Sr-Hf co-doped wurtzite AlN with 25% Sr and 25% Hf on the cation sites (zero pressure, one Al24Sr12Hf12N48 SQS, single-domain state) was studied in r²SCAN+rVV10 (remark: not checked against measurements), where its piezoelectric constant e33 equals 1.71 C/m², its piezoelectric constant e31 equals -0.43 C/m², its piezoelectric constant e15 equals -0.33 C/m² and its piezoelectric constant e31,f of a clamped film equals -1.52 C/m². wurtzite GaN containing 8.33 at.% gadolinium relative to total cations (film orientation (0001), 0% biaxial strain, single quasi-random Ga44Gd4N48 supercell, mono-domain) was studied in r²SCAN (remark: not checked against measurements), where its piezoelectric constant e33 equals 0.98 C/m², its piezoelectric constant e31 equals -0.46 C/m², its piezoelectric constant e15 equals -0.29 C/m² and its piezoelectric constant e31,f of a clamped film equals -0.77 C/m². Within LDA, Zn-Si co-doped wurtzite AlN with 16.7% Zn and 16.7% Si on the cation sites (zero pressure, one Al32Zn8Si8N48 SQS, single-domain state) (remark: not checked against measurements) is found to have a piezoelectric constant e33 of 1.33 C/m², a piezoelectric constant e31 of -0.59 C/m², a piezoelectric constant e15 of -0.36 C/m² and a piezoelectric constant e31,f of a clamped film of -0.97 C/m². Within LDA, Ga-doped polar orthorhombic Hf0.5Zr0.5O2 (Pca2₁) with Ga on 6.25% of cation sites and charge-compensating vacancies on 1.56% of O sites (biaxially strained (-3%) (001) film, one Hf15Zr15Ga2O63 special quasi-random supercell, monodomain state, direction 1 the long axis and direction 3 the polar axis, with P measured from fluorite) (remark: not checked against measurements; functionals disagree widely) is found to have a piezoelectric constant e33 of -0.23 C/m².